First-principles data

formula & space group & case & method & remark & result \\
\hline
AlB2-type ZrB₂ & P6/mmm & point defect Br_B, substituted fraction x = 1/16 & SCAN & - & average DOS within approximately ±0.4 eV of the Fermi level 0.201 states/eV per atom \\
ScPd₂Zn₃ & P6/mmm & point defect Pt_Pd, 25% Pt doping & HSE06 & - & average DOS within approximately ±0.4 eV of the Fermi level 0.449 states/eV per atom \\
Ge₅Si₂C & Pm & - & GFN1-xTB (tight binding) & - & average DOS within approximately ±0.4 eV of the Fermi level 0.196 states/eV per atom \\
CaMg₂Pd₉ & P4/mmm & point defect Va_Pd× (site 2 of 4), 24 atoms/cell & OFR2 & - & average DOS within approximately ±0.4 eV of the Fermi level 0.771 states/eV per atom \\
SrLaSi₃ & Cmcm & point defect La_Sr×, 30 atoms/cell & HSE06 & - & average DOS within approximately ±0.4 eV of the Fermi level 0.453 states/eV per atom \\
Sc₂MoCr & P4mm & point defect Va_Cr×, 32 atoms/cell & r²SCAN+rVV10 & - & average DOS within approximately ±0.4 eV of the Fermi level 0.970 states/eV per atom \\
NbCuIn₂ & P4/mmm & point defect Cu_In×, 32 atoms/cell & HSE06 & - & average DOS within approximately ±0.4 eV of the Fermi level 0.247 states/eV per atom \\
CaCu₂Zn₂ & I4/mmm & - & PBEsol & - & average DOS within approximately ±0.4 eV of the Fermi level 0.459 states/eV per atom \\
A15 V3Ge & Pm-3n & Cr substituting for Ge, 12.5% Cr & HSE06 & - & average DOS within approximately ±0.4 eV of the Fermi level 0.788 states/eV per atom \\
ZnPbAsSb & I212121 & - & PBEsol & - & average DOS within approximately ±0.4 eV of the Fermi level 0.194 states/eV per atom \\
V3Ir5 & Amm2 & Pd substituting for Ir (site 2 of 3), 1 in 20 & HSE06 & - & average DOS within approximately ±0.4 eV of the Fermi level 0.546 states/eV per atom \\
BaCa₄Zn & P4/mmm & - & r²SCAN+SOC & - & average DOS within approximately ±0.4 eV of the Fermi level 1.077 states/eV per atom \\
IrCu₂Al₉ & P4/mmm & - & r²SCAN+SOC & - & average DOS within approximately ±0.4 eV of the Fermi level 0.317 states/eV per atom \\
La₃NiAl₅ & P31m & point defect Va_Al× (6-fold site), 27 atoms/cell & HSE06 & - & average DOS within approximately ±0.4 eV of the Fermi level 0.456 states/eV per atom \\
4Hc-TaSe2 & P63mc & - & HSE12 & - & average DOS within approximately ±0.4 eV of the Fermi level 0.514 states/eV per atom \\
L21 HfNi₂Sn & - & point defect Sc_Hf, substituted fraction x = 1/8 & MS0 & - & average DOS within approximately ±0.4 eV of the Fermi level 0.510 states/eV per atom \\
Hf₃Co₂Cu & P4/mmm & point defect Cd_Cu, substituted fraction x = 1/4 & r²SCAN+rVV10 & - & average DOS within approximately ±0.4 eV of the Fermi level 0.587 states/eV per atom; spin polarization near the Fermi level 34.52 %; total spin magnetic moment of the cell 6.426 Bohr magnetons; largest local magnetic moment (spin contribution) 1.518 Bohr magnetons \\
Sr₃Fe₂SnO₉ & P3̄ & point defect Va_Sr× (site 2 of 2), 45 atoms/cell & HSE06 & - & average DOS within approximately ±0.4 eV of the Fermi level 0.114 states/eV per atom; spin polarization near the Fermi level 71.01 %; total spin magnetic moment of the cell 22 Bohr magnetons; largest local magnetic moment (spin contribution) 3.815 Bohr magnetons \\
TiPt₂Ga & Pmmn & - & r²SCAN+D3(BJ)+SOC & - & average DOS within approximately ±0.4 eV of the Fermi level 0.527 states/eV per atom \\
Co6NiCu5 & Pm & Fe substituting for Co (site 3 of 6), 1 in 12 & r²SCAN+rVV10 & - & average DOS within approximately ±0.4 eV of the Fermi level 0.691 states/eV per atom; spin polarization near the Fermi level -58.63 %; total spin magnetic moment of the cell 24.67 Bohr magnetons; largest local magnetic moment (spin contribution) 3.023 Bohr magnetons \\
hexagonal Ni₃Sn & - & point defect Sb_Sn, substituted fraction x = 1/6 & r²SCAN+SOC & - & average DOS within approximately ±0.4 eV of the Fermi level 0.780 states/eV per atom \\
Co₇Al₁₁Ge & P1̄ & pair in the far arrangement & vdW-DF2 & - & average DOS within approximately ±0.4 eV of the Fermi level 0.496 states/eV per atom \\
YRhAuAg & Pmmm & point defect Cd_Ag, substituted fraction x = 1/8 & HISS & - & average DOS within approximately ±0.4 eV of the Fermi level 0.250 states/eV per atom \\
Ta4Nb4Co & I4/mmm & - & PBEsol & - & average DOS within approximately ±0.4 eV of the Fermi level 1.005 states/eV per atom; ΔH_mix relative to Ta₈Co (I4/mmm) and Nb₈Co (I4/mmm) 23.52 meV atom⁻¹ \\
BaCa₂Au₂ & I4/mmm & point defect Cd_Au, substituted fraction x = 1/10 & r2SCAN & - & average DOS within approximately ±0.4 eV of the Fermi level 0.763 states/eV per atom \\
IrAl₃ & P6₃/mmc & - & HLE17 & - & average DOS within approximately ±0.4 eV of the Fermi level 0.218 states/eV per atom \\
β-ZrSi & Cmcm & - & r2SCAN & - & average DOS within approximately ±0.4 eV of the Fermi level 0.319 states/eV per atom \\
GaAl₅ & P6̄m2 & point defect Cu_Ga, substituted fraction x = 1/4 & MS-B86bl & doubtful & average DOS within approximately ±0.4 eV of the Fermi level 0.355 states/eV per atom \\
Ni₃InSnS₂ & R3̄m & point defect Sn_In×, 28 atoms/cell & PBEsol & - & average DOS within approximately ±0.4 eV of the Fermi level 0.502 states/eV per atom \\
Ti2Pt9Zn & P4/mmm & Ag substituting for Pt (site 4 of 4), 1 in 18 & r2SCAN & - & average DOS within approximately ±0.4 eV of the Fermi level 0.432 states/eV per atom \\
UIr2 & Fd-3m & - & HSE06 & - & average DOS within approximately ±0.4 eV of the Fermi level 0.766 states/eV per atom; spin polarization near the Fermi level 11.83 %; largest local magnetic moment (spin contribution) 1.769 Bohr magnetons \\
Mg₁₄CrGa & P6̄m2 & point defect Va_Mg× (next to 2 Ga and 10 Mg), 32 atoms/cell & LDA & - & average DOS within approximately ±0.4 eV of the Fermi level 0.386 states/eV per atom; spin polarization near the Fermi level -6.14 %; largest local magnetic moment (spin contribution) 4.311 Bohr magnetons \\